Ga3P2As (space group I-4m2, no. 119) was studied in GW (G0W0 from r2SCAN), where its calculated band gap equals 2.04 eV.
Within MS2, SrY2Se2S2 (space group P2, no. 3) (periodic 2/2 multilayer) is found to have a hole mass (harmonic mean over directions) of 0.727 m_e.